CaBiSe2F (P4/nmm, No. 129) by r2SCAN+rVV10 -> vibrational free energy (50 K) 27 meV/atom, vibrational free energy (100 K) 21 meV/atom, vibrational free energy (200 K) -2 meV/atom, vibrational free energy (298 K) -36 meV/atom, vibrational free energy (600 K) -183 meV/atom, vibrational free energy (1000 K) -439 meV/atom
Sc2GeS4 (Pnma), holes by HSE06 with spin–orbit coupling -> Seebeck coefficient at 900 K (doping 1e+18 per cm³) 607 μV/K, Seebeck coefficient at 900 K (doping 1e+19 per cm³) 410 μV/K, Seebeck coefficient at 900 K (doping 1e+20 per cm³) 225 μV/K, Seebeck coefficient at 900 K (doping 1e+21 per cm³) 96 μV/K
potassium lanthanum sulfide KLaS2 (R-3m, No. 166) by r2SCAN and r2SCAN+rVV10 -> highest polar longitudinal frequency 294 cm-1
magnesium niobium oxide Mg3Nb6O11 (P-3m1, No. 164), n-type conduction by r2SCAN with spin–orbit coupling (remark: The undoped crystal's own electrons and holes change the coefficient by 10 μV/K or more up to 10¹⁹ per cm³ at 600 K and up to 10²⁰ at 900 K, and the second set's often at heavier doping and lower temperature too. Those values hang on the gap, and on giving electrons and holes the same relaxation time. r2SCAN usually makes a gap too narrow. HSE06 gives these bands a gap of 1.20 eV) -> highest power factor over relaxation time (300 K) 13 ×10¹⁰ W/(m K² s), highest power factor over relaxation time (600 K) 23 ×10¹⁰ W/(m K² s), highest power factor over relaxation time (900 K) 26 ×10¹⁰ W/(m K² s)